| crystal | space group | method | electronic DOS in a window of about ±0.4 eV centered on the Fermi energy [states/eV per atom] |
|---|---|---|---|
| rock salt InSb | Fm$\bar{3}$m | hybrid DFT (HSE06) | 0.514 |